Calculated properties

[r²SCAN on r²SCAN+rVV10 geometries] Ru(0001) slab with an ordered (2×2) overlayer of O adatoms in threefold hcp positions (¼ monolayer), Cl atom (bonded to Si, and to Ru of the surface; Cl-Si 2.39 Å, Cl-surface Ru 2.41 Å; one of 2 alike) of intact adsorbed Si2Cl6, coverage 0.99 per nm² (remark: at best metastable, as a reacted form is lower): ground-state partial charge on Cl from Bader analysis = -0.58 e, Bader charge of Cl with the core hole (hole charge included) = -0.03 e, gain in QTAIM electron population of the adsorbate due to the core hole (exaggerates the charge transfer) = 0.60
[r²SCAN on r²SCAN+rVV10 geometries] hydroxylated α-cristobalite SiO2(101) (single silanols, 4.9 OH/nm²), Cl atom (in Cl2HMoO2; bonded to Mo; accepting an H bond from O; one of 2 alike) of the adsorbed product of the step O-MoOCl3* + H2O → O-MoOCl2(OH)* + HCl (earlier: MoOCl4 binds at O-H and loses Cl as HCl), coverage 0.61 per nm² (remark: the product may have lower forms): ground-state partial charge on Cl from Bader analysis = -0.54 e, Bader charge of Cl with the core hole (hole charge included) = 0.09 e, gain in QTAIM electron population of the adsorbate due to the core hole (exaggerates the charge transfer) = 0.21, difference between the highest and lowest initial-state Cl 2p3/2 shifts of like atoms = 0.29 eV
[r²SCAN on r²SCAN+rVV10 geometries] clean Ir(111), Cl atom (bonded to 3 Ir of the surface) of reacted SiMe3Cl (split into C3H9Si (on Ir) and Cl (on Ir)), coverage 0.98 per nm² (remark: other products may be lower): ground-state partial charge on Cl from Bader analysis = -0.37 e, Bader charge of Cl with the core hole (hole charge included) = 0.00 e, gain in QTAIM electron population of the adsorbate due to the core hole (exaggerates the charge transfer) = 0.66
[r²SCAN on r²SCAN+rVV10 geometries] clean monoclinic HfO2(-111) slab, Cl atom (in Cl3Hf; bonded to Hf, and to Hf of the surface; one of 2 alike) of the adsorbed product of the step HfCl4 → HfCl3* + Cl*, coverage 0.76 per nm² (remark: the product may have lower forms): ground-state partial charge on Cl from Bader analysis = -0.68 e, Bader charge of Cl with the core hole (hole charge included) = 0.04 e, gain in QTAIM electron population of the adsorbate due to the core hole (exaggerates the charge transfer) = 0.22, difference between the highest and lowest initial-state Cl 2p3/2 shifts of like atoms = 0.35 eV
[DFT (r2SCAN)] AlRu (Pm-3m), Cl bound to the Al vacancy, Cl next to 8 Ru and 6 Al: Cl Bader charge = -0.53 e, Bader atomic volume of chlorine = 12.7 Å3
[r²SCAN on r²SCAN+rVV10 geometries] hydroxylated α-Al2O3(0001), with 15.3 bridging OH per nm², Cl atom (bonded to Mo; one of 3 alike) of intact adsorbed MoOCl4, coverage 0.73 per nm² (remark: a bond of the surface opens; less sure, as electrons probably drifted into a level that the hole pulls down; a charge-transfer final state, so the main line may lie higher): Bader charge of Cl with the core hole (hole charge included) = 0.10 e, gain in QTAIM electron population of the adsorbate due to the core hole (exaggerates the charge transfer) = 0.46
[r²SCAN on r²SCAN+rVV10 geometries] clean Mo(110), Cl atom (in Cl3Ti; bonded to Ti, and to 2 Mo of the surface; Cl-Ti 2.46 Å, Cl-surface Mo 2.56 to 2.87 Å) of the adsorbed product of the step TiCl4 → TiCl3* + Cl*, coverage 0.89 per nm² (remark: the product may have lower forms): ground-state partial charge on Cl from Bader analysis = -0.68 e, Bader charge of Cl with the core hole (hole charge included) = -0.11 e, gain in QTAIM electron population of the adsorbate due to the core hole (exaggerates the charge transfer) = 0.59